wurtzite AlN with Ca on 16.7% of the cation sites and Si on 16.7% of the cation sites, stress-free, one quasi-random Al32Ca8Si8N48 cell, lowest unconstrained path found for polarization reversal in 48 formula units by PBEsol (remark: not checked against measurements) => energy barrier to polarisation reversal, ΔE_b 63.6 meV per formula unit
SrAg2Ge2 (#139), r²SCAN geometry by LAK => average carrier speed at the Fermi level 9.10 ×10⁵ m/s
monoclinic HfO2 (P21/c), P on Hf's site, charge +1, atom: O with 1 P at 1.56 Å and 2 Hf at 2.26 to 2.27 Å, 1.6 Å from the defect by HSE06 ΔSCF on r²SCAN geometries (remark: such values missed their lab check) => O 1s XPS chemical shift vs. the equivalent site in the defect-free crystal 2.26 eV, O 1s binding energy minus its site-averaged value in the defect-free lattice 2.00 eV
gaseous Rh(C4H6), name: (butadiene)rhodium by B2GP-PLYP-D3(BJ)//ωB97X-D3(BJ) (remark: not checked against measurements; spin-contaminated) => EA_v 0.28 eV
an O vacancy near the interface of amorphous SiO2 on amorphous InGaZnO4 (model 2), 1.8 Å into the amorphous SiO2 from interface 1, total charge 0, reaction: Si-Si + H2O → Si-OH + H-Si by r2SCAN (remark: one path at one site in one model; the bonds that change differ from those named; may include a change elsewhere in the stack; not checked against measurements) => energy difference between final and initial states, E_f − E_i -2.27 eV
diamond cubic silicon, substitutional gold atom, charge state +1, free-carrier scattering neglected by PBEsol (partly with r²SCAN force constants) + T-matrix and Boltzmann transport (remark: the same calculation in r2SCAN missed its lab check on dopants that give free carriers; rough, as its electronic state depends on the k-points; the force constants are rough; sensitive to a small gap between the defect's levels) => defect concentration for a 10% reduction in lattice thermal conductivity at 300 K 3.5e+17 cm⁻³, defect concentration for a 50% reduction in lattice thermal conductivity at 300 K 1.1e+19 cm⁻³
Pd2Al3 (#164), substitutional Cl (Cl_Pd) in the off-centre configuration by PBEsol (remark: not checked against measurements) => ΔE_f relative to the most stable Cl site (Pd-rich limit set by E_f = 0 for a native defect) 0.10 eV, ΔE_f relative to the most stable Cl site (Al-rich limit set by E_f = 0 for a native defect) 0.00 eV, formation energy relative to the most stable Cl site, at the midpoint of the chemical potential range 0.00 eV
Zr5Sn3C (#193), r²SCAN geometry by PBEsol => average carrier speed at the Fermi level 2.86 ×10⁵ m/s
amorphous Ga2O3, O atom (neighbours Ga at 1.95 Å (which has 3 O), Ga at 1.97 Å (5 O), Ga at 2.00 Å (4 O), Ga at 2.10 Å (5 O); 2.22 Å from the defect) at an O vacancy (charge 0; the missing O was bonded to 3 Ga; nearest metals Ga at 1.6 Å, Ga at 1.6 Å, Ga at 1.9 Å, Ga at 3.4 Å and Ga at 3.5 Å) by r²SCAN ΔSCF (remark: not checked against measurements; a learned potential made the glass) => ΔE_B(O 1s) with respect to the pristine-film O average 0.69 eV
an isolated pair of neutral F and Hg atoms, lowest electronic state found, head-on collision, by centre-of-mass energy by scalar-relativistic CCSD(T) (remark: not checked against measurements) => distance of closest approach at 1000 eV 0.516 Å, distance of closest approach at 3000 eV 0.3503 Å
ruthenium aluminide (#221), random distribution of Ru on the Al sublattice, concentration 6% on the aluminum sublattice, 2.8 per 100 sites overall by PBEsol => root mean square deviation (RMSD) of atomic positions from the lattice sites 0.03 Å, largest principal strain against the perfect crystal at equal volume (in any cell, uncertain by up to 2 points) 0.2 %
single cobalt atom on free-standing graphene with a V2(555-777) defect by rev-vdW-DF2 on r²SCAN+rVV10 geometries (remark: not checked against measurements) => E_b for penetration through the sheet, from the landing site 1.69 eV
hcp Ru (10-11)[1-210] symmetric tilt grain boundary containing Ag, solute replacing Ru at 2.3 Å from the GB plane, coverage of 1 atom per 0.66 nm² by r2SCAN (remark: this method missed its lab check) => energy of the segregated solute minus that of the solute on a substitutional site in bulk Ru -0.28 eV
Mo(110), with half a layer of O in threefold hollows (2×1), surface Mo atom (bonded to O and 10 Mo, and to C of the adsorbate; 1.0 Å below the adsorbate-free surface's top heavy atom) beside intact adsorbed MgCp2, coverage 0.89 per nm² by r²SCAN+rVV10 (remark: partly dissociated, with a bond stretched by over 18%) => molybdenum–oxygen bond length 2.15 Å, shortest Mo–Mo bond length 2.56 Å, max. Mo-Mo bond distance 3.28 Å, Mo–C(ads) bond length 2.40 Å
gaseous TiCl3(StBu), name: (tert-butanethiolato)trichlorotitanium by binary-encounter-Bethe (BEB) theory on Hartree-Fock orbitals with an ωB97M-V threshold (remark: not checked against measurements; Hartree-Fock's electronic state may differ from DFT's) => maximum total electron-impact ionization cross section 25.1 Å², electron energy at the ionization cross section maximum 74 eV
2-atom Al nucleus on a substrate-free MoS2 monolayer with one S vacancy for every 16 top S sites, most stable isomer lying flat on the surface by r²SCAN+rVV10 (remark: the flat form isn't level) => shortest Al-Al distance in the cluster 2.51 Å, shortest distance to a surface S atom 2.34 Å, Bader net charge on the supported cluster (positive = electron-deficient) 2.21 e, net Hirshfeld spin moment of the cluster 0.0 Bohr magnetons, metal–support adhesion energy of the whole cluster, with the free cluster held in its adsorbed shape (positive if bound) 4.54 eV